Computed values

P1 Si1 in P-3m1, biaxially strained by -1% in the (0001) plane; DFT (LDA); strain energy: 2.241 meV atom⁻¹; average in-plane stress (tensile positive): -1.855 GPa
F1 H3 K2 Mg1 in Immm, biaxially strained by -1% in the (001) plane; PET-MAD-S 1.6 (machine-learned potential); strain energy: 0.759 meV atom⁻¹; average in-plane stress (tensile positive): -0.802 GPa
rhombohedral MoS2, shear strain of +1.2% between the [1-100] and [0001] directions; GFN1-xTB (tight binding) (remark: doubtful: it relaxed to a cell whose proportions differ from the given one's by over 8%); strain energy: 0.080 meV atom⁻¹; σ_shear: 0.117 GPa
Pt5 S3 Se5 Te2 in P3m1, (0001) in-plane biaxial strain of -3%, no out-of-plane cell relaxation; r2SCAN+D3(BJ) (remark: doubtful: two programs disagree under rVV10); strain energy: 28.44 meV atom⁻¹
Sc4TiO8 in C2/m, +1.5% biaxial strain in the (010) plane; MACE-MPA-0 (machine-learned potential); strain energy: 4.091 meV atom⁻¹; average in-plane stress (tensile positive): 3.406 GPa
BaHfV2O8 in P-3m1, +1% biaxial strain in the (10-10) plane; BEEF-vdW; strain energy: 0.789 meV atom⁻¹; average in-plane stress (tensile positive): 0.900 GPa
Cu2 S3 Si1 in Cmc21, under uniaxial strain of -1% in the [100] direction; SG4; strain energy: 0.570 meV atom⁻¹; σ_uniaxial (tensile > 0): -0.976 GPa
Mg1 Se1 Te2 Zn2 in Imm2, shear strain of +4.5% between the [100] and [010] directions; DFT-PBEsol; strain energy: 2.107 meV atom⁻¹; σ_shear: 0.546 GPa
HfZrN2O in I4mm, +1.5% uniaxial strain along [110], other dimensions held; BEEF-vdW; strain energy: 3.277 meV atom⁻¹; σ_uniaxial (tensile > 0): 4.132 GPa
rutile GeO2, under uniaxial strain of +0.8% in the [110] direction; PET-OMAD-S+D3(BJ) (machine-learned potential); strain energy: 0.787 meV atom⁻¹; σ_uniaxial (tensile > 0): 3.356 GPa
Pb1 Se6 Sn5 in C2/m, shear strain of +3.6% between the [001] and [010] directions; r2SCAN+rVV10; strain energy: 3.700 meV atom⁻¹; σ_shear: 1.214 GPa
Nb1 O4 Sc1 in Cmc21, (001) in-plane biaxial strain of +2.4%, no out-of-plane cell relaxation; PET-MAD-S 1.6 (machine-learned potential); strain energy: 13.35 meV atom⁻¹; average in-plane stress (tensile positive): 6.611 GPa
Li3 O4 Ta1 in C2/m, (001) in-plane biaxial strain of +2%, no out-of-plane cell relaxation; MACE-MPA-0 (machine-learned potential); strain energy: 5.626 meV atom⁻¹; average in-plane stress (tensile positive): 4.415 GPa
C6 Hf1 Si5 in R3, biaxially strained by +3% in the (0001) plane; rMS-RPBEl; strain energy: 29.34 meV atom⁻¹; average in-plane stress (tensile positive): 13.39 GPa
Ca1 Cl4 Cs1 Rb1 in I4mm, biaxially strained by +1.2% in the (001) plane; AM05; strain energy: 1.090 meV atom⁻¹; average in-plane stress (tensile positive): 0.437 GPa
Br4 Cs1 Ge1 Rb1 in I4mm, (110) in-plane biaxial strain of +2%, no out-of-plane cell relaxation; MACE-MPA-0+D3(BJ) (machine-learned potential); strain energy: 3.211 meV atom⁻¹; average in-plane stress (tensile positive): 0.621 GPa